Compound & Symmetry & Theory & Density of states within about 0.4 eV of the Fermi level [states/eV per atom] \\
\hline
Sn$_2$SiGe$_3$ & #8 & LDA & 0.107 \\